DFT results

Crystal; Symmetry; Case; Functional; Remark; CBM depth below vacuum [eV]; measured
(100) EuFCl surface; #129; d_slab = 10.1 Å; DFT (PBEsol); -; 1.65; -
(001) Sc2S3 surface; #70; d_slab = 21.8 Å; DFT-LDA; -; 4.60; -
(010) Al2O3 surface; #14; d_slab = 12.0 Å; DFT (PBEsol); -; 4.10; Al2O3 (phase not stated): electron affinity = 1 eV
BeAg2I4; I-42m; (101) surface, 16.7 Å film; HISS; -; 2.90; -
VSn2S5Se; #8; atomically thin sheet, 1-layer; rVV10; doubtful; 6.10; -
Pb3Sn2S2Se3; R3m; (11-20) surface, 8.4 Å film; DFT-LDA; doubtful: the cells may differ in a second way, such as a distortion that only some of them made, so their differences needn't come from the stated change; 3.79; -
Re2SSeTe2; #2; atomically thin sheet, 1-layer; HSE06+D3(BJ); -; 3.77; -
Fr2RbLuF6; Fm-3m; (110) surface, 13.6 Å film; HSE06 hybrid DFT; -; 1.44; -
(100) LiGdO2 surface; #62; d_slab = 11.3 Å; HSEsol; -; 2.05; -
(11-20) KLiTlSb surface; #160; d_slab = 7.1 Å; DFT-LDA; -; 3.47; -
BaBi2O4; #166; atomically thin sheet, number of layers: 3; PBEsol+D3(BJ); -; 2.12; -
(010) LuO2 surface; #12; d_slab = 5.3 Å; HSE06 hybrid DFT; -; 1.41; -
LuYO4; -; film, in (010) orientation,, around 7 Å in thickness, indices relative to the ordered structure's axes, outermost Lu exchanged for Sc; DFT (PBEsol); -; 1.61; -
(110) SnSi2Ge3 surface; #36; film thickness: 7.9 Å, termination: H; WC; -; 3.30; -
C3NH5Br; -; iodine-on-bromine substitution (IBr) in a sheet, 16.7% I substitution; DFT (PBEsol); doubtful; 2.99; -
(010) YbNiC2 surface; #38; d_slab = 4.5 Å; r2SCAN meta-GGA; 4f levels left out; 3.64; -